Simulation summary

Calculations on MgSc6C2O6 (Fm-3m) with r2SCAN yield a formation energy of -2.79 eV/atom. Calculations on Ir2CuB2 (C2) with r2SCAN yield a formation energy of -0.12 eV/atom. Calculations on CdTe3 (P-3m1, no. 164) with r²SCAN+D4 yield a formation energy of -0.02 eV/atom. With r2SCAN, we obtain for LuAg3Hg2 (P-62m) a formation energy of -0.17 eV/atom.